Calculated properties

With ωB97X-D3(BJ), we obtain for RhCl(CO)₂ + CH₃SH → Rh(CH₃S)(CO)₂ + HCl (gas-phase protonolysis) a Rh-S distance (new bond in the first product) of 2.26 Å, a Rh-S Mayer bond order (new bond in the first product) of 0.79, a Hirshfeld charge on the Rh in the first product of 0.16 e, a H-Cl distance (new bond in the second product) of 1.28 Å and a H-Cl Mayer bond order (new bond in the second product) of 0.99.